A (11-20) slab of Mg₂PCl (#187) (film 6.7 angstroms in thickness) was studied in DFT (PBE) (remark: doubtful: it includes the strain energy of another functional's geometry), where its surface energy per unit area equals 0.3 J/m^2.
A (010) slab of FeNiB₂ (#11) (film 7.5 angstroms in thickness) was studied in DFT (PBEsol) (remark: doubtful), where its surface energy per unit area equals 3.3 J/m^2.
Within DFT (PBEsol), a (001) slab of HT-clinoenstatite magnesium metasilicate (film 9.8 angstroms in thickness) is found to have a surface energy per unit area of 1.1 J/m^2.
Measurements on SiO2 (amorphous) find a mean surface energy of 0.27 J/m² (surface enthalpy). A (001) slab of alpha-cristobalite silicon(IV) oxide (film 7.1 angstroms in thickness) was studied in SevenNet-0 (machine-learned potential), where its surface energy per unit area equals 1.9 J/m^2.
A (001) slab of Co₂GeSi (#4) (film 9.0 angstroms in thickness) was studied in DFT (LDA), where its surface energy per unit area equals 2.5 J/m^2.
When Mo (Im-3m) is measured, the mean surface energy is 1.96 J/m² (at melting point). Within PET-OMAD-S (machine-learned potential), the (111) surface of Mo (Im-3m) (8.2 Å film) is found to have a surface energy per unit area of 3.3 J/m^2.
Within SevenNet-l3i5 (machine-learned potential), the (11-20) surface of MnNiTe2 (R-3m) (7.6 Å film) is found to have a surface energy per unit area of 0.5 J/m^2.
Within DFT (PBEsol), a (11-20) slab of WSiC₂ (#156) (film 4.6 angstroms in thickness) is found to have a surface energy per unit area of 2.2 J/m^2.
The (001) surface of VPtNi (C2/c) (8.5 Å film) was studied in AM05 (remark: doubtful: it includes the strain energy of another functional's geometry), where its surface energy per unit area equals 2.4 J/m^2.
The (001) surface of NaYBi (I4/mmm) (8.3 Å film) was studied in DFT (PBEsol), where its surface energy per unit area equals 0.2 J/m^2.
Within DFT (PBE), the (11-20) surface of TiTaCAl (R3m) (7.7 Å film) is found to have a surface energy per unit area of 2.5 J/m^2.
Within DFT (PBEsol), a (10-10) slab of ScAlN₂ (#166) (film 3.5 angstroms in thickness) is found to have a surface energy per unit area of 2.3 J/m^2.
Within r2SCAN+SOC, the (0001) surface of Sn3Bi2 (P-3m1) (14.0 Å film) (remark: doubtful: it includes the strain energy of another functional's geometry) is found to have a surface energy per unit area of 0.1 J/m^2.
Measurements on Cu (Fm-3m) find a mean surface energy of 1.67 J/m² (solid-vapour, used for boundary data at 1065 C). The (111) surface of Cu (Fm-3m) (4.1 Å film) was studied in DFT (PBE), where its surface energy per unit area equals 1.3 J/m^2.
A (100) slab of β-lithium metagallate (film 13.5 angstroms in thickness) was studied in MACE-MPA-0 (machine-learned potential), where its surface energy per unit area equals 1.2 J/m^2.
The (110) surface of zinc-blende InSb (F-43m) (4.7 Å film) was studied in DFT (r2SCAN) (remark: doubtful: it includes the strain energy of another functional's geometry), where its surface energy per unit area equals 0.4 J/m^2.
A (100) slab of Mg₄PdZn (#12) (film 20.1 angstroms in thickness) was studied in PET-OMat-S (machine-learned potential), where its surface energy per unit area equals 0.7 J/m^2.
A (010) slab of ZrTiSi₂ (#26) (film 10.3 angstroms in thickness) was studied in PW91 (remark: doubtful: it includes the strain energy of another functional's geometry), where its surface energy per unit area equals 2.2 J/m^2.
The (010) surface of W2GeSi3 (Amm2) (4.6 Å film) was studied in DFT (PBE), where its surface energy per unit area equals 2.0 J/m^2.
Within MEAM (force field), a (010) slab of PtNi₂ (#11) (film 4.0 angstroms in thickness) is found to have a surface energy per unit area of 1.9 J/m^2.
A (100) slab of AgIn (#12) (film 4.9 angstroms in thickness) was studied in vdW-DF-C09, where its surface energy per unit area equals 0.8 J/m^2.
Within DFT (PBEsol), a (010) slab of gamma-aluminum trihydride (film 3.7 angstroms in thickness) is found to have a surface energy per unit area of 0.5 J/m^2.
A (110) slab of B2 ruthenium monoaluminide (#221) (film 4.2 angstroms in thickness) was studied in DFT (PBE), where its surface energy per unit area equals 2.4 J/m^2.
Within DFT (PBE), a (101) slab of Zn₂GeS₄ (#121) (film 14.0 angstroms in thickness) (remark: doubtful: it includes the strain energy of another functional's geometry) is found to have a surface energy per unit area of 0.3 J/m^2.